MnSiAsSe (I4/m) by r2SCAN → modulus of elasticity in shear 8 GPa, modulus of elasticity 22 GPa
Ga2YLaCa2O8 (#26) by HSE06 → calculated VBM–CBM gap 5.64 eV
LaMoN3 (C2/c), (010) surface by r2SCAN → surface energy σ 0.95 J/m²
Ge20Si3 (Pm-3n) by r2SCAN → magnetic moment 0.00 μ_B/atom
In32BiP31 (P-43m) by r²SCAN+rVV10 → bulk elastic modulus 69 GPa
Ti12InMg3N12S6 (#162) by r2SCAN → magnetic moment 0.00 μ_B/atom
Sc2Ba2GeO3 (#129), (001) slab by r2SCAN → electron work function 2.23 eV
Al2YCeO6 (#155) by r²SCAN+U → average volume per atom 10.5 Å³/atom